Computed values

GaAl2NP2 (P3m1), -1% (0001) biaxial strain by HSE06 hybrid DFT → atomic volume 16.6 A^3/atom
ZnGa3 (I4/mmm) by SevenNet-0 (machine-learned potential) → atomic volume 18.1 A^3/atom
Ti2PtNiSi2 (Pmn21) by MACE-MPA-0 (machine-learned potential) → min. optical phonon freq. at Γ (imag. as negative) 84.04 cm⁻¹
HgZn2STe2 (I-4m2) by HSE06 hybrid DFT → highest Γ-point phonon frequency of the simulation cell 251.2 cm⁻¹
Al5P2As2Bi (R3m) by HSE06 hybrid DFT (remark: doubtful) → computed E_gap 0.29 eV
IrPdCuAl (F-43m) by MACE-MPA-0 (machine-learned potential) → min. optical phonon freq. at Γ (imag. as negative) 140.8 cm⁻¹
In4Ga3P3As4 (R3m) by HSE06 hybrid DFT → formation energy per atom -0.37 eV per atom
GaB4As3PSb (P1) by DFT (PBEsol) → B0 119 GPa
Mg3Zn3S2Te3Se (Cm), uniaxial strain ε = -2% along [010] by HSE06 hybrid DFT → computed E_gap 2.31 eV
Al2AsSb (R3m), uniaxial strain ε = -1% along [11-20] by PET-MAD-S 1.6 (machine-learned potential) → average κL at 300 K 37.80 W m-1 K-1, lattice thermal conductivity perpendicular to the c axis at 300 K 40.34 W m-1 K-1, c-axis κ_lat at 300 K 32.72 W m-1 K-1, average lattice thermal conductivity of the isotopically pure crystal at 300 K 38.46 W m-1 K-1
Ga3AlP3As (Amm2) by r2SCAN meta-GGA → formation energy per atom -0.55 eV per atom
Ti3Pt4 (I4/mmm), uniaxial strain ε = +1.6% along [100] by LDA (VWN) → density of states within about 0.2 eV of the Fermi energy 0.784 states/eV per atom
Ta2WMoC2 (Pm) by DFT (PBEsol) → min. optical phonon freq. at Γ (imag. as negative) 136.8 cm⁻¹, electron-phonon coupling constant λ 0.344, electronic MFP λe (T = 300 K) 8.743 nm
YCuSe2 (P2/m) by PET-OMat-S (machine-learned potential) → formation energy per atom -1.23 eV per atom
ZrNb2AlC2 (P63/mmc) by PET-OMAD-S (machine-learned potential) (remark: without LO-TO splitting) → highest phonon wavenumber at q = 0 (without LO–TO splitting) 599 cm⁻¹
NaBiSSe (R3m) by r2SCAN meta-GGA → formation energy per atom -0.87 eV per atom